DFT results

## the gas-phase dissociative ionization e⁻ + Sb(SMe)3 → Sb(SMe)2 + SMe⁺ (rearranged) + 2 e⁻
B2GP-PLYP-D3(BJ)//ωB97X-D3(BJ) results
remark: not checked against measurements
thermochemical threshold energy at 0 K: 10.36 eV